We ran rev-vdW-DF2 on subsurface interstitial H under the Si/Ti-terminated C54-TiSi2(131) surface (axes a < b < c, the most weakly bound atom of an adsorbed layer of 9.5 H atoms/nm² (7 per cell), with the others left on the surface, most stable site 2.15 to 4.3 Å deep) and found that its maximum host-atom displacement induced by all H atoms in the cell is 0.33 Å and its substrate deformation energy per supercell caused by all its H atoms is 0.84 eV.
When the transition state for diffusion of O into the Mo/Si-terminated tetragonal MoSi2(110) surface (1.9 O atoms/nm², between its most stable site on the surface and that up to 2.15 Å deep) is calculated with rev-vdW-DF2, the largest shift in a host atom's position is 1.46 Å and the host-lattice strain energy is 1.54 eV.
We ran rev-vdW-DF2 on the N penetration TS at Ti5Si3(0001) (Si/Ti-terminated) (the most weakly bound atom of an adsorbed layer of 10.4 N atoms/nm² (5 per cell), with the others left on the surface, between its most stable site up to 2.15 Å deep and that 2.15 to 4.3 Å deep) and found that its maximum host-atom displacement induced by all N atoms in the cell is 1.00 Å and its substrate deformation energy per supercell caused by all its N atoms is 3.96 eV.
When chemisorbed P on stepped Ru(10-15) (1.0 P atoms/nm², most stable site) is calculated with rev-vdW-DF2, the largest shift in a host atom's position is 0.10 Å and the host-lattice strain energy is 0.19 eV.
When the fluorine atom adsorbed on the Ni/Si termination of NiSi(010) (axes b < a < c, the most weakly bound atom of an adsorbed layer of 10.4 F atoms/nm² (6 per cell), with the others left on the surface, most stable site) is calculated with rev-vdW-DF2 (remark: metastable, as a structure with a displaced host atom lies lower), the maximum host-atom displacement induced by all F atoms in the cell is 1.06 Å and the substrate deformation energy per supercell caused by all its F atoms is 1.52 eV.
We ran rev-vdW-DF2 on the transition state for diffusion of H into the stepped Rh(211) surface (1.4 H atoms/nm², between its most stable site on the surface and that up to 2.15 Å deep) and found that its largest shift in a host atom's position is 0.20 Å and its host-lattice strain energy is 0.31 eV.
When subsurface boron occupying an interstitial position in Si-terminated NiSi2(111) (2.0 B atoms/nm², most stable site 2.58 to 5.16 Å deep) is calculated with rev-vdW-DF2, the largest shift in a host atom's position is 0.96 Å and the host-lattice strain energy is 1.80 eV.
We ran rev-vdW-DF2 on the transition state for diffusion of S into the Pd(111) surface (1.7 S atoms/nm², between its most stable site up to 2.15 Å deep and that 2.15 to 4.3 Å deep) (remark: the saddle leads to a state with a displaced host atom) and found that its largest shift in a host atom's position is 2.17 Å and its host-lattice strain energy is 3.22 eV.
When subsurface interstitial N under the Co/Si-terminated CoSi(100) surface (the most weakly bound atom of an adsorbed layer of 5.1 N atoms/nm² (4 per cell), with the others left on the surface, most stable site up to 2.15 Å deep) is calculated with rev-vdW-DF2 (remark: magnetic, but relaxed without spin), the maximum host-atom displacement induced by all N atoms in the cell is 0.94 Å and the substrate deformation energy per supercell caused by all its N atoms is 2.65 eV.